- Y3Cu2 (P63/m), +2% biaxial strain in the (11-20) plane: PET-OMat-S (machine-learned potential) V/N 24.3 Å3/atom